Calculated properties

PBE predicts that BC2N (P2221) (at 6 GPa) has a lowest Γ-point phonon frequency excluding acoustic modes (imaginary reported as negative) of 691.7 cm^-1 and a mean high-frequency relative permittivity of 5.626.
PBEsol gives cubic Na3SbSe4 (-1% biaxial strain in the (001) plane) a lowest Γ-point phonon frequency excluding acoustic modes (imaginary reported as negative) of 58.84 cm^-1.
PET-OMat-S (machine-learned potential) predicts that In4PAsSb2 (Pm) has a lowest Γ-point phonon frequency excluding acoustic modes (imaginary reported as negative) of 39.19 cm^-1.
PBE predicts that PdCa4O6 (R-3c) has a lowest Γ-point phonon frequency excluding acoustic modes (imaginary reported as negative) of 104.4 cm^-1, a mean high-frequency relative permittivity of 5.109 and a static refractive index n(0) averaged over directions of 2.260.
r2SCAN gives orthorhombic perovskite PbBaO3 (+1% uniaxial strain along [100], other dimensions held) a lowest Γ-point phonon frequency excluding acoustic modes (imaginary reported as negative) of 54.01 cm^-1.
PBE predicts that cubic perovskite CdTlCl3 has a lowest Γ-point phonon frequency excluding acoustic modes (imaginary reported as negative) of -36.98 cm^-1.
PBE predicts that Sn3SSe2 (P-3m1) has a lowest Γ-point phonon frequency excluding acoustic modes (imaginary reported as negative) of -29.29 cm^-1.
PBE gives GaInNAs (Pmm2) a lowest Γ-point phonon frequency excluding acoustic modes (imaginary reported as negative) of 81.77 cm^-1.